Simulation summary

Within r2SCAN, LaIr3Ga4 (space group P4/mmm) is found to have a Drude plasma frequency of 5.02 eV, a vF,rms of 5.53 ×10⁵ m/s, a ρ0 × λ of 11.2 ×10⁻¹⁶ Ω m², a minimum unscreened plasma frequency of 4.25 eV, a maximum Drude plasma frequency of 5.36 eV and a ρλ along the most favorable axis of 9.90 ×10⁻¹⁶ Ω m².
CoIr (space group No. 10) was studied in r2SCAN, where its cobalt 3d density of states at the Fermi energy per eV per cobalt atom equals 0.97 and its iridium 5d density of states at the Fermi energy per eV per iridium atom equals 0.92.
SrIr2Si2 (space group Fddd) was studied in r2SCAN, where its Fermi-level density of states equals 0.25 per eV per atom.
Within r2SCAN+rVV10, ZnSn₂Br₆ (space group No. 15) is found to have an average Bader volume of Zn of 14.1 Å3, an average Bader volume of Sn of 24.8 Å3 and an average Bader volume of Br of 38.4 Å3.